Within r2SCAN meta-GGA, a Zn atom (bonded to 4 O; 3.66 Å from the defect) at interstitial H (charge -1; as a hydroxyl; nearest metals Ga at 2.6 Å, Ga at 2.6 Å, Zn at 3.1 Å, Zn at 3.1 Å and Zn at 3.2 Å) in amorphous InGaZnO4 (cooled at 3 K/ps) (remark: not checked against measurements; a learned potential made the glass; metals trap two of the electrons, and in HSE06 such forms are almost never as stable as charge +1; includes a lasting rearrangement of the glass; without the cell's charged background, about 0.2 eV higher per unit of positive charge; with the core hole its sign may differ) is found to have an initial-state Zn 1s binding energy relative to the average for zinc in the defect-free film of 0.80 eV and an initial-state Zn 1s core-level shift (CLS) from the same atom's binding energy in the pristine structure of 0.07 eV.